First-principles data

A surface In atom (bonded to 3 As, and to F of the adsorbate; 0.4 Å below the adsorbate-free surface's top heavy atom) beside reacted NF3 (split into F2N (on As) and F (on Ga and In)) on clean In<sub>0.5</sub>Ga<sub>0.5</sub>As(110) (surface coverage 0.69 nm⁻²) was studied in PBEsol ΔSCF on r2SCAN+rVV10 geometries (remark: its lab check passed, but had no case like this; the alloy is an ordered stand-in; its calibration, in a metal, may not carry over; other products may be lower), where its In 3d5/2 core-level binding energy (CLBE, from the surface's pre-adsorption vacuum level, aligned to one measured peak) equals 449.21 eV.
Si on Hf's site next to a vacancy of Hf in HfSiO4 (space group I41/amd) (in its lowest form at each charge) was studied in r2SCAN meta-GGA (remark: not checked against measurements), where its (−2/−1) defect level above the top of the valence band equals 0.77 eV, its linear pressure coefficient of ε(-1/-2) − E<sub>VBM</sub> equals 15 meV/GPa and its pressure coefficient of the depth of the (-1/-2) charge transition level below the conduction band edge equals 9 meV/GPa.
An N atom (in C9H17N2Zr; bonded to 2 C and Zr, and to Zr of the surface) of the adsorbed product of the step O-H* + ZrCp(NMe2)3 → O-Zr(C5H5)(NMe2)2* + HNMe2 on hydroxylated m-ZrO<sub>2</sub>(001) at a bridging OH coverage of 7.5 nm⁻² (surface coverage 0.93 nm⁻²) was studied in PBEsol ΔSCF on r2SCAN+rVV10 geometries (remark: its lab check passed, but had no case like this; the product may have lower forms), where its N 1s core-level binding energy (CLBE, from the surface's pre-adsorption vacuum level, aligned to one measured peak) equals 402.97 eV.
Within HSE06 hybrid DFT, the Ga vacancy paired with Zn on the Ga site in wurtzite GaN (total magnetic moment 3 μB for q = -1 and 2 μB for q = -2) (remark: the spin is unsure; the pair isn't bound at some charges; the carrier moves to other atoms on the way, and a lower barrier may exist; such barriers missed their lab check, and real ones can be far lower) is found to have a ΔE<sub>b</sub> for hole capture, q = -2 (classical, from potential energy curves along the configuration coordinate) of 1.73 eV and a ΔE<sub>b</sub> for h⁺ capture (Marcus), initial charge state -2 of 0.66 eV.
An ordered monolayer of the thiol C6H6S (R-SH → RS* + H*, R = phenyl, H* on a surface anion) on uncovered β-Ga<sub>2</sub>O<sub>3</sub> (010) surface (packing density 4.37 molecules/nm², 3 per supercell) was studied in BEEF-vdW on rev-vdW-DF2 geometries (remark: this kind of calculation missed its lab check; such changes were mostly too negative), where its surface-dipole contribution to the work function change on coating (vacuum-level step, no band bending) equals -1.19 eV.
an isolated slab with 6 metal-atom layers built from bulk ferroelectric Pca21 ZrO<sub>2</sub> in the (001) orientation (polar axis [001], 1×2 slab with 2 OH⁻ added to the positively poled face and 2 H⁺ to the negatively poled face, 2 Zr replaced by Ga and 1 O removed per 53 Å² cell, Ga in the outermost cation layer of the negatively poled face) was studied in r2SCAN+rVV10 (remark: not checked against measurements), where its dopant solution energy per Ga atom, β-Ga<sub>2</sub>O<sub>3</sub> consumed and monoclinic ZrO<sub>2</sub> released equals 0.023 eV per Ga.
A substitutional N impurity paired with a substitutional C impurity in diamond-cubic Ge (space group No. 227) (total magnetic moment 1 μB for q = -2 and 0 μB for q = -3) was studied in HSE06 hybrid DFT (remark: it has rearranged away from the named sites; one charge is never the lowest (negative U); depends on the cell's size), where its configuration coordinate displacement ΔQ for the -2/-3 transition equals 2.76 amu^½ Å and its largest single-atom relaxation between charge states -2 and -3 equals 0.13 Å.
The etch step (*GeH)(*Si)2Si(OH) + HF(g) + H2O(g) → (*GeH)(*Si)SiF(OH) + *SiH + H2O(g) (HF breaking the Si-Si back bond, with H2O as the proton's relay) on OH/H-terminated Si<sub>0.5</sub>Ge<sub>0.5</sub>(100) (OH on Si and H on Ge in each dimer, alternating sides of the row) (scission of the 2.35 Å bond at the Si center initially coordinated by one O (1.66 Å), two Si (2.35, 2.36 Å) and one Ge (2.47 Å), 1.22 nm² cell) was studied in HSE06-D3(BJ)//r2SCAN+rVV10 with a ωB97M-V cluster correction (remark: not checked against measurements; one random arrangement of the alloy; other bonds change too), where its ΔE (separated reactants → separated products) equals -0.84 eV and its relative energy of the adsorbed product state (separated reactants = 0) equals -1.30 eV.